Computed values

r2SCAN gives Ba9Al4 in #87 a spontaneous magnetization of 0.007 T and a DOS spin polarization at EF of -18 %.
r2SCAN+rVV10 predicts that EuYb2SbBr3 in P4/mmm has an interband imaginary permittivity ε″ at 0.5 eV of 10, an interband imaginary permittivity ε″ at 0.75 eV of 6.2, an interband imaginary permittivity ε″ at 1 eV of 3.8, an interband imaginary permittivity ε″ at 1.25 eV of 2.6, an interband imaginary permittivity ε″ at 1.5 eV of 2.0 and an interband imaginary permittivity ε″ at 2 eV of 2.4.